AgGaSeTe [Cc, no. 9], at 3 GPa; hybrid DFT (HSE06) (remark: without LO-TO splitting); highest zone-center phonon frequency 253 cm⁻¹
Ti2Pt3 [C2/m, no. 12]; WC (remark: doubtful: it includes the strain energy of another functional's geometry); formation energy -0.93 eV per atom
TiNiCuSi2 [I-4m2, no. 119]; hybrid DFT (HSE06); bulk modulus 168 GPa
NaCa2BiO [P4/mmm, no. 123]; SOGGA; elastic Debye temperature 343.1 K
LaPtZn [P-6m2]; hybrid DFT (HSE06); density of states within about 0.2 eV of the Fermi level 0.541 states/eV per atom; mean Fermi velocity 5.818 10⁵ m/s; elastic constant C11 118.1 GPa; elastic constant C12 123.4 GPa; elastic constant C13 56.33 GPa; elastic constant C33 96.13 GPa
K2SnHfTe4 [P2/m]; SevenNet-l3i5 (machine-learned potential); formation energy -0.82 eV per atom
YLu3Sb2Te2 [Cm, no. 8]; DFT (r2SCAN) (remark: without LO-TO splitting); highest zone-center phonon frequency 171 cm⁻¹
AlBN2 [Pm, no. 6], +2% uniaxial strain along [100]; DFT-LDA (remark: without LO-TO splitting); highest zone-center phonon frequency 1402 cm⁻¹
GdCuO2 [P63/mmc], at 3 GPa; DFT (PBEsol); lattice constant a 3.554 Å; lattice constant c 11.21 Å; density 6.849 g/cm³; mean distance to the nearest neighbour 1.911 Å; shortest distance from Cu to its first shell of neighbours 1.785 Å; longest distance from Cu to its first shell of neighbours 1.785 Å
ScRu2Ga [Fm-3m]; r2SCAN+SOC; density of states within about 0.2 eV of the Fermi level 1.097 states/eV per atom; mean Fermi velocity 3.502 10⁵ m/s
LiY2O3H [Immm, no. 71]; DFT (PBEsol); mean electron effective mass 0.50 electron masses
RbGaSbH [P3m1]; TASK (remark: doubtful); hole mass (harmonic mean over directions) 0.157 m_e